DFT results

Task: estimate the PBEsol, harmonic result for scandium monoantimonide (ScSb) (No. 194) (element: Sc).
Answer: one-dimensional root mean square displacement of scandium atoms at 298 K (PBEsol) 0.088 Å